Calculations on Be2SiO4 in Pnma with r2SCAN meta-GGA yield a r2SCAN Boltzmann-transport lattice thermal conductivity κl along the best-conducting direction at room temperature of 82.82 W m-1 K-1. Calculations on Ba3Al2Sb4 in No. 58 (temperature: 300) with r2SCAN meta-GGA yield a r2SCAN Boltzmann-transport lattice thermal conductivity κl along the best-conducting direction at room temperature of 2.89 W m-1 K-1, a Tr(κL)/3 of the isotopically pure material at room temperature (BTE, r2SCAN functional) of 2.01 W m-1 K-1, a 4ph scattering rate Γ_4ph normalised by the total rate for heat-carrying modes at room temperature (BTE with r2SCAN force constants) of 6.7 %, a thermal-conductivity-weighted median phonon mean free path at room temperature from r2SCAN BTE calculations of 24.2 nm, a lattice thermal conductivity along the a axis at room temperature from the Boltzmann transport equation with r2SCAN of 1.37 W m-1 K-1 and a lattice contribution to the thermal conductivity along b at room temperature (Boltzmann transport, r2SCAN meta-GGA) of 1.74 W m-1 K-1. Calculations on CsIn3Sb2Te2 in No. 119 (temperature: 300) with r2SCAN+rVV10 yield a r2SCAN Boltzmann-transport lattice thermal conductivity κl along the best-conducting direction at room temperature of 2.09 W m-1 K-1, a Tr(κL)/3 of the isotopically pure material at room temperature (BTE, r2SCAN functional) of 1.66 W m-1 K-1, a 4ph scattering rate Γ_4ph normalised by the total rate for heat-carrying modes at room temperature (BTE with r2SCAN force constants) of 20.0 %, a thermal-conductivity-weighted median phonon mean free path at room temperature from r2SCAN BTE calculations of 16.4 nm, a lattice thermal conductivity along the a axis at room temperature from the Boltzmann transport equation with r2SCAN of 2.09 W m-1 K-1 and a lattice contribution to the thermal conductivity along b at room temperature (Boltzmann transport, r2SCAN meta-GGA) of 2.09 W m-1 K-1. With r2SCAN meta-GGA, we obtain for La3TaO7 in No. 62 (temperature: 300) a r2SCAN Boltzmann-transport lattice thermal conductivity κl along the best-conducting direction at room temperature of 2.45 W m-1 K-1, a Tr(κL)/3 of the isotopically pure material at room temperature (BTE, r2SCAN functional) of 1.86 W m-1 K-1, a 4ph scattering rate Γ_4ph normalised by the total rate for heat-carrying modes at room temperature (BTE with r2SCAN force constants) of 19.3 %, a thermal-conductivity-weighted median phonon mean free path at room temperature from r2SCAN BTE calculations of 6.0 nm, a lattice thermal conductivity along the a axis at room temperature from the Boltzmann transport equation with r2SCAN of 2.45 W m-1 K-1 and a lattice contribution to the thermal conductivity along b at room temperature (Boltzmann transport, r2SCAN meta-GGA) of 1.67 W m-1 K-1. With r2SCAN meta-GGA, we obtain for GaAl(BO3)2 in No. 148 (temperature: 300, grain: 20) a r2SCAN Boltzmann-transport lattice thermal conductivity κl along the best-conducting direction at room temperature of 21.37 W m-1 K-1, a Tr(κL)/3 of the isotopically pure material at room temperature (BTE, r2SCAN functional) of 21.17 W m-1 K-1, a 4ph scattering rate Γ_4ph normalised by the total rate for heat-carrying modes at room temperature (BTE with r2SCAN force constants) of 2.9 %, a thermal-conductivity-weighted median phonon mean free path at room temperature from r2SCAN BTE calculations of 53.6 nm, a lattice thermal conductivity along the a axis at room temperature from the Boltzmann transport equation with r2SCAN of 21.37 W m-1 K-1 and a lattice contribution to the thermal conductivity along b at room temperature (Boltzmann transport, r2SCAN meta-GGA) of 21.37 W m-1 K-1. Calculations on Be3SeS2 in Cmc21 (temperature: 300) with r2SCAN meta-GGA yield a r2SCAN Boltzmann-transport lattice thermal conductivity κl along the best-conducting direction at room temperature of 53.31 W m-1 K-1, a Tr(κL)/3 of the isotopically pure material at room temperature (BTE, r2SCAN functional) of 54.51 W m-1 K-1, a 4ph scattering rate Γ_4ph normalised by the total rate for heat-carrying modes at room temperature (BTE with r2SCAN force constants) of 3.1 %, a thermal-conductivity-weighted median phonon mean free path at room temperature from r2SCAN BTE calculations of 322.0 nm, a lattice thermal conductivity along the a axis at room temperature from the Boltzmann transport equation with r2SCAN of 44.11 W m-1 K-1 and a lattice contribution to the thermal conductivity along b at room temperature (Boltzmann transport, r2SCAN meta-GGA) of 46.29 W m-1 K-1. With r2SCAN meta-GGA, we obtain for MgAl2O4 spinel in No. 227 (temperature: 300) a r2SCAN Boltzmann-transport lattice thermal conductivity κl along the best-conducting direction at room temperature of 35.79 W m-1 K-1, a Tr(κL)/3 of the isotopically pure material at room temperature (BTE, r2SCAN functional) of 36.23 W m-1 K-1, a 4ph scattering rate Γ_4ph normalised by the total rate for heat-carrying modes at room temperature (BTE with r2SCAN force constants) of 2.7 %, a thermal-conductivity-weighted median phonon mean free path at room temperature from r2SCAN BTE calculations of 87.2 nm, a lattice thermal conductivity along the a axis at room temperature from the Boltzmann transport equation with r2SCAN of 35.79 W m-1 K-1 and a lattice contribution to the thermal conductivity along b at room temperature (Boltzmann transport, r2SCAN meta-GGA) of 35.79 W m-1 K-1. When it is measured, the thermal conductivity is 15 W/(m K) (ceramic). With r2SCAN meta-GGA, we obtain for CaTh2CuAs3Te in No. 5 (temperature: 300) a r2SCAN Boltzmann-transport lattice thermal conductivity κl along the best-conducting direction at room temperature of 1.34 W m-1 K-1, a Tr(κL)/3 of the isotopically pure material at room temperature (BTE, r2SCAN functional) of 1.23 W m-1 K-1, a 4ph scattering rate Γ_4ph normalised by the total rate for heat-carrying modes at room temperature (BTE with r2SCAN force constants) of 5.5 %, a thermal-conductivity-weighted median phonon mean free path at room temperature from r2SCAN BTE calculations of 28.2 nm, a lattice thermal conductivity along the a axis at room temperature from the Boltzmann transport equation with r2SCAN of 1.33 W m-1 K-1 and a lattice contribution to the thermal conductivity along b at room temperature (Boltzmann transport, r2SCAN meta-GGA) of 1.28 W m-1 K-1.